Calculated properties

Formula, Space group, Case, Functional, Remark, Result
the reaction Rh(acac)(cod)* + O* → Rh(CH3C(O)CHC(CH2)O)(cod)* + OH* on Rh(211) precovered with 7.9 O per nm², -, "1.78 nm² cell, acac: acetylacetonate, cod: 1,5-cyclooctadiene", r²SCAN+rVV10//rev-vdW-DF2, "the same calculation in rev-vdW-DF2 missed its lab check on clean surfaces' barriers; the surface itself rearranges; the layer rearranges into a higher form than its reference, and a lower one may exist; the barrier may be too high, as the path starts above the reactants' lowest state; the slab's lower magnetic state isn't used", activation barrier from the separately adsorbed reactants 1.68 eV
monoclinic ZrO2, P21/c, "Sr on Zr's site next to a vacancy of O, charge +1, spin 1/2, on the O site with 3 Zr at a mean 2.09 Å, about C1 symmetry, nucleus: Zr with 7 O at 2.02 to 2.38 Å, 2.34 Å from the atom with the most spin", r²SCAN on HSE06 geometries, this charge is never the stable one; the isotropic part is numerically unsure by about 3 MHz; the isotropic part lacks core polarization; in a test radical the isotropic part was over 25% off the all-electron value, isotropic ⁹¹Zr hyperfine coupling a 10.0 MHz
bare Pd(111) surface, -, "C atom (bonded to 3 H and C) of intact adsorbed EtSH, coverage 0.95 per nm²", r²SCAN ΔSCF on r²SCAN+rVV10 geometries, not checked against measurements, "core-level C 1s binding-energy shift (relative to C bonded to 3 H and C in gaseous EtSH, after adding the adsorbate-free surface's work function) -0.88 eV; initial-state part of the C 1s shift (relative to C bonded to 3 H and C in gaseous EtSH, after adding the adsorbate-free surface's work function) 1.26 eV; final-state (screening) part of the C 1s shift (relative to C bonded to 3 H and C in gaseous EtSH, after adding the adsorbate-free surface's work function) -2.14 eV"
pristine TiN(100), -, "one impact of a neutral 25 eV Cl atom, incident along the normal, on a line that passes 1.08 Å from N at the top and 1.12 Å from Ti 0.2 Å below the top, slab at 0 K, depths below the host's highest atom, negative above it", r²SCAN molecular dynamics, "the total energy wasn't well conserved; one trajectory, not a mean", gain in potential energy (at 0.7 fs) -2.83 eV; gain in potential energy (at 5.8 fs) -3.22 eV; gain in potential energy (at 10.9 fs) -2.59 eV; gain in potential energy (at 16.3 fs) 2.72 eV; gain in potential energy (at 21 fs) 11.15 eV; gain in potential energy (at 24.9 fs) 10.40 eV
H interstitial in amorphous In-Mg-O (In:Mg = 5:1), -, "Fermi level at the conduction band minimum, against ½H2", hybrid DFT (HSE06), "a learned potential made the glass; the activation energy is too high, to judge by measurements on In-Ga-Zn oxides", standard deviation over samples of the lowest formation energy plus long-range migration barrier (charge +1) 0.16 eV
second TS of Si-C bond breaking in the low-k organosilicate model cluster Si(OH)3-CH3 by HF2⁻ in aqueous solution, -, "4 further explicit waters, etchant at 1 mol/L, associative path; at this point: Si-C breaks and H transfer", ωB97M-V/SMD//B3LYP-D4, -, Si-C Wiberg bond order (bond to the leaving group) 0.39; intrinsic atomic orbital charge on the central Si 1.87 e; intrinsic atomic orbital charge on the leaving C -0.95 e
"aqueous oxidation of the Si-Si bond of Si(OH)-Si at a corner of a ten-atom cage cut from silicon and capped with H, as on a (111) face (a cluster model of silicon) by H2O2 with F⁻", -, "3 further explicit waters, etchant at 1 mol/L, its parts already together, multistep oxidation", PBE0-D3(BJ)/SMD//B3LYP-D4, this method missed its lab check; the change with temperature is unreliable, "log10 of the Eyring rate per bond in s⁻¹ (80 °C, 1 mol/L of preassociated etchant) 2.1"
gas-phase ligand-exchange reaction IrHF5 + AlH3 → IrH2F4 + AlH2F, -, -, transition-state theory with Eckart tunneling on ωB97M-V//ωB97X-D3(BJ), "not checked against measurements; in ωB97M-V at 300 °C it's limited by collisions, so only an upper bound; needs a change of spin, so may be far slower; overstated, as the saddle lies below the reactants; a path in another spin may be far faster; strong spin-orbit coupling is left out", "log10 of the reaction probability per collision (100 °C, quartet path, high-pressure limit) 0.0; log10 of the reaction probability per collision (200 °C, quartet path, high-pressure limit) 0.0; log10 of the reaction probability per collision (300 °C, quartet path, high-pressure limit) 0.0; log10 of the reaction probability per collision (400 °C, quartet path, high-pressure limit) 0.0"
SiGe (F-43m) with N on 0.926% of the Ge sites (2.2×10²⁰ cm⁻³), -, "ordered alloy, periodic array of neutral dopants, at the undoped r2SCAN lattice, site symmetry 3m, no spin-orbit coupling", TASK on r²SCAN geometries, not checked against measurements; the conduction band edge is ill-defined, shift on doping of the lowest level into which the conduction band edge splits (minority spin) -0.127 eV; spectral weight of the lowest level into which the conduction band edge splits (minority spin) 23 %; shift on doping of the second-lowest level into which the conduction band edge splits (minority spin) 0.002 eV; spectral weight of the second-lowest level into which the conduction band edge splits (minority spin) 47 %; shift on doping of the third-lowest level into which the conduction band edge splits (minority spin) 0.108 eV; spectral weight of the third-lowest level into which the conduction band edge splits (minority spin) 27 %
"InGaZnO4 (amorphous, low density, 4.75 g/cm³)", -, "O atom (bonded to 2 In and 1 Ga; 2.32 Å from the defect) at interstitial H (charge +1; as a hydroxyl; nearest metals Ga at 2.4 Å, Zn at 2.6 Å, In at 2.7 Å, Ga at 3.2 Å and Zn at 3.3 Å)", DFT (r2SCAN), such values missed their lab check; a learned potential made the glass; includes a lasting rearrangement of the glass, quadrupole coupling C_Q of ¹⁷O 4.11 MHz; field-gradient asymmetry η 0.86
the reaction (CH3)2NNH2* → N(CH3)2* + NH2* on Ru(0001) precovered with 1.3 hfac per nm², -, "1.59 nm² cell, hfac: hexafluoroacetylacetonate", rev-vdW-DF2, this method missed its lab check on clean surfaces' barriers, activation barrier from the adsorbed reactant 0.56 eV
w-AlN, -, "complex formed by a substitutional Hf impurity at the Al site and a substitutional Ge impurity at the Al site, charge +1, spin 1/2, about C1 symmetry, nucleus: Al with 4 N at 1.88 to 1.90 Å, 5.3 Å from the atom with the most spin", DD-PBE0 on HSE06 geometries, this charge is never the stable one; the isotropic part lacks core polarization, isotropic ²⁷Al hyperfine coupling a 17.4 MHz; axial ²⁷Al hyperfine coupling b (A∥ = a + 2b) 0.95 MHz
"polar o-ZrO2 with 6.25% of the cations replaced by Al, placed by filling adjacent cation planes normal to its b axis in turn, and 1.56% of the O sites vacant for compensation", -, "stress-free, Zr30Al2O63 cell, lowest unconstrained path found for polarization reversal in 32 formula units", HSE06 on r²SCAN+rVV10 geometries, -, calculated band gap (at the transition state) 5.5 eV
the gas-phase silylation MoO2F2 + Si2Cl6 → MoO2(SiCl3)F + SiCl3F, -, -, ωB97M-V//ωB97X-D3(BJ), "not checked against measurements; a species has a lower, rearranged form", reaction enthalpy at 298 K -30.6 kJ/mol; Gibbs energy of reaction at 100 °C and 1 bar -37.3 kJ/mol; Gibbs energy of reaction at 200 °C and 1 bar -39.1 kJ/mol; Gibbs energy of reaction at 300 °C and 1 bar -40.9 kJ/mol; Gibbs energy of reaction at 400 °C and 1 bar -42.7 kJ/mol
"Pca2₁ HfO2 with 6.25% In on cation sites, compensated by vacancies on 1.56% of O sites", -, "(111) film at 0% biaxial strain, one quasi-random Hf30In2O63 cell, uniform polarization reversal with oxygen crossing the cation planes, through Pbcm", DFT (PBEsol), the same calculation in r2SCAN+rVV10 missed its lab check; real films switch at far lower fields, intrinsic coercive field from the path's steepest slope (forward) 20.1 MV/cm; intrinsic coercive field from the path's steepest slope (backward) 19.0 MV/cm
surface reaction O2(a) → 2 O(a) on iridium (111) precovered with 1.9 hfac per square nanometre, -, "1.61 nm² cell, hfac: hexafluoroacetylacetonate", RPBE//rev-vdW-DF2, any barrier to entering the layer is left out, energy of the transition state relative to the gas-phase reactant -0.41 eV